Computed values

Q: What does r2SCAN+rVV10 give for FeRbSe3Yb (space group Cmcm)?
A: The mean Bader charge (Rb) is 0.82 e, the mean Bader charge (Yb) is 1.62 e, the mean Bader charge (Fe) is 0.93 e and the mean Bader charge (Se) is -1.12 e.

Q: What does r²SCAN give for Mg3In2Ga4 (space group C2/c)?
A: The mean Bader charge (Mg) is 1.51 e, the mean Bader charge (In) is -0.60 e and the mean Bader charge (Ga) is -0.83 e.

Q: What does r²SCAN give for MgNi5As2 (space group Immm)?
A: The mean Bader charge (Mg) is 1.64 e, the mean Bader charge (Ni) is -0.11 e and the mean Bader charge (As) is -0.54 e.

Q: What does r2SCAN+rVV10 give for K3HTe (space group Pm-3m)?
A: The mean Bader charge (K) is 0.77 e, the mean Bader charge (H) is -0.76 e and the mean Bader charge (Te) is -1.54 e.

Task: estimate the r2SCAN+rVV10 result for FeNi2Se3 (space group P21/m).
Answer: mean Bader charge (Ni) 0.25 e, mean Bader charge (Fe) 0.87 e and mean Bader charge (Se) -0.46 e

Q: What does r2SCAN+rVV10 give for AlAs4Na3Sr3 (space group P63mc)?
A: The mean Bader charge (Na) is 0.81 e, the mean Bader charge (Sr) is 1.39 e, the mean Bader charge (Al) is 1.92 e and the mean Bader charge (As) is -2.13 e.

Q: What does r2SCAN+rVV10 give for BrCl3Se (space group Cc)?
A: The mean Bader charge (Se) is 1.18 e, the mean Bader charge (Br) is -0.12 e and the mean Bader charge (Cl) is -0.35 e.

Task: estimate the r²SCAN result for Au14PdSb (space group Amm2).
Answer: mean Bader charge (Pd) -0.01 e, mean Bader charge (Au) -0.05 e and mean Bader charge (Sb) 0.67 e

Q: What does r²SCAN give for LaNi3P2 (space group C2/m)?
A: The mean Bader charge (La) is 1.52 e, the mean Bader charge (Ni) is 0.02 e and the mean Bader charge (P) is -0.79 e.

Q: What does r²SCAN give for La2YIr (space group Pnma)?
A: The mean Bader charge (La) is 0.75 e, the mean Bader charge (Y) is 1.02 e and the mean Bader charge (Ir) is -2.51 e.

Q: What does r²SCAN give for Cl4K3NO3Zn (space group Pnma)?
A: The mean Bader charge (K) is 0.89 e, the mean Bader charge (Zn) is 1.15 e, the mean Bader charge (N) is 0.88 e, the mean Bader charge (Cl) is -0.72 e and the mean Bader charge (O) is -0.60 e.

Task: estimate the r2SCAN+rVV10 result for AgBr5Cs2Rb (space group Cmc21).
Answer: mean Bader charge (Cs) 0.84 e, mean Bader charge (Rb) 0.85 e, mean Bader charge (Ag) 0.63 e and mean Bader charge (Br) -0.63 e

Task: estimate the r²SCAN result for Ba2BiPd6Zn (space group C2/m).
Answer: mean Bader charge (Ba) 1.34 e, mean Bader charge (Pd) -0.49 e, mean Bader charge (Zn) 0.24 e and mean Bader charge (Bi) 0.05 e

Q: What does r²SCAN give for Pd2Yb5 (space group C2/c)?
A: The mean Bader charge (Yb) is 0.91 e and the mean Bader charge (Pd) is -2.29 e.

Task: estimate the r²SCAN result for TaFe4Pd (space group F-43m).
Answer: mean Bader charge (Ta) 1.20 e, mean Bader charge (Fe) -0.12 e and mean Bader charge (Pd) -0.71 e

Task: estimate the r²SCAN result for Pd4Y3Zn2 (space group C2/m).
Answer: mean Bader charge (Y) 1.74 e, mean Bader charge (Pd) -1.24 e and mean Bader charge (Zn) -0.12 e

Q: What does r²SCAN give for BaNb4O6 (space group P4/mmm)?
A: The mean Bader charge (Ba) is 1.61 e, the mean Bader charge (Nb) is 1.58 e and the mean Bader charge (O) is -1.32 e.

Task: estimate the r²SCAN result for Ag3AlF6 (space group P21/c).
Answer: mean Bader charge (Ag) 0.80 e, mean Bader charge (Al) 2.63 e and mean Bader charge (F) -0.84 e

Task: estimate the r2SCAN+U result for Ac2FeO6Rh (space group P21/c).
Answer: mean Bader charge (Fe) 1.89 e, mean Bader charge (Rh) 1.32 e, mean Bader charge (Ac) 2.28 e and mean Bader charge (O) -1.30 e

Q: What does r²SCAN give for α-dicerium trisulfide (space group Pnma)?
A: The mean Bader charge (Ce) is 1.88 e and the mean Bader charge (S) is -1.25 e.

Q: What does r2SCAN+rVV10 give for Au2BiSn (space group Pmmn)?
A: The mean Bader charge (Au) is -0.61 e, the mean Bader charge (Sn) is 0.74 e and the mean Bader charge (Bi) is 0.48 e.

Q: What does r2SCAN+rVV10 give for RbSe4Y (space group P4/nbm)?
A: The mean Bader charge (Rb) is 0.81 e, the mean Bader charge (Y) is 1.93 e and the mean Bader charge (Se) is -0.68 e.

Task: estimate the r²SCAN result for BiFO2Sn (space group P21/m).
Answer: mean Bader charge (Bi) 2.01 e, mean Bader charge (Sn) 1.36 e, mean Bader charge (O) -1.28 e and mean Bader charge (F) -0.81 e

Q: What does r2SCAN+rVV10 give for Cs2Pd3ThS6 (space group Fmmm)?
A: The mean Bader charge (Cs) is 0.83 e, the mean Bader charge (Pd) is 0.27 e, the mean Bader charge (Th) is 2.30 e and the mean Bader charge (S) is -0.80 e.